## RuPt₂Au (No. 166), Au-197 Mossbauer data
r2SCAN results
quadrupole splitting (Au): 0.52 mm/s
field gradient Vzz (Au): 4.87 ×10²¹ V/m²
field gradient's asymmetry (Au): 0.00

## bismuth selenide (No. 11)
HSE06 with spin–orbit coupling results
undoped Seebeck coefficient (300 K): -647 μV/K

## BaAl₂Si₂ (No. 63)
r2SCAN with spin–orbit coupling results
remark: The undoped crystal's own electrons and holes change the coefficient by 10 μV/K or more up to 10²¹ per cm³ at 300 K, up to 10²¹ at 600 K and up to 10²¹ at 900 K, and the second set's often at heavier doping and lower temperature too. Those values, of which some even have their sign reversed, hang on the overlap, and on giving electrons and holes the same relaxation time. r2SCAN can close a real gap
undoped Seebeck coefficient (b, 300 K): 8 μV/K
undoped Seebeck coefficient (b, 600 K): 17 μV/K

## PtAg₂Au₆ (No. 12)
r2SCAN results
field gradient Vzz (Pt): 2.16 ×10²¹ V/m²
field gradient's asymmetry (Pt): 0.60